DFT results

formula	case	theory	remark	result
amorphous InGaZnO4 (cooled at 270 K/ps)	In atom (bonded to 6 O; 3.31 Å from the defect) at interstitial H (charge -1; as H on metal; nearest metals Zn at 1.7 Å, In at 1.8 Å, Ga at 2.5 Å, Zn at 3.3 Å and Zn at 3.3 Å)	r2SCAN	such values missed their lab check, which had only other elements; a learned potential made the glass; usually not the lowest form at this charge	¹¹⁵In NQCC (C_Q) -147 MHz; asymmetry parameter of the nuclear quadrupole interaction 0.34
amorphous In-Ga-Zn oxide (In:Ga:Zn = 2:1:1)	In atom (bonded to 6 O; 2.71 Å from the defect) at interstitial H (charge -1; as a hydroxyl; nearest metals Ga at 2.4 Å, In at 2.7 Å, In at 2.9 Å, Zn at 2.9 Å and In at 3.1 Å)	HSE06 on r2SCAN geometries	such values missed their lab check, which had only other elements; a learned potential made the glass; the structure isn't a minimum in HSE06; it may ionize in a larger cell; metals trap two of the electrons, and in HSE06 such forms are almost never as stable as charge +1; includes a lasting rearrangement of the glass	¹¹⁵In NQCC (C_Q) -99 MHz